DFT results

At the PET-OMat-S (machine-learned potential) level, Nb4 Ru1 [Fmmm] shows a volume per atom of 17 Å³ per atom.
According to PET-OMat-S (machine-learned potential), ordered Sn0.5Ge0.5 [C2/m] has a volume per atom of 24 Å³ per atom.
At the DFT (LDA) level, As1 B1 Ga1 N1 [P-6m2] ((0001)-plane biaxial strain: +0.5%) shows a volume per atom of 16 Å³ per atom.
According to DFT-PBEsol, Ag2 V3 [I4/mmm] has a volume per atom of 14 Å³ per atom.
At the r2SCAN+D3(BJ) level, In2Ga2S3Se [Cm] shows a volume per atom of 25 Å³ per atom.
According to SG4, Ag3 Al2 In1 Zr6 [Cmmm] has a volume per atom of 19 Å³ per atom.
At the DFT (r2SCAN) level, MnGe [P213] (at 5 GPa) shows a volume per atom of 13 Å³ per atom.
According to PET-MAD-S 1.6 (machine-learned potential), ordered Mg0.4Cd0.6S0.8Se0.2 [Imm2] has a volume per atom of 25 Å³ per atom.
According to r2SCAN+SOC, Au3 Si1 [Cmmm] has a volume per atom of 17 Å³ per atom.
At the DFT (r2SCAN) level, Cu1 Hf2 Ru1 [Fm-3m] (-1.6% uniaxial strain parallel to [110]) shows a volume per atom of 17 Å³ per atom.
According to r2SCAN+D3(BJ), AlSnSe3 [P-31m] has a volume per atom of 25 Å³ per atom.
At the mBEEF level, Cd1 La3 Y2 [P4/mmm] shows a volume per atom of 34 Å³ per atom.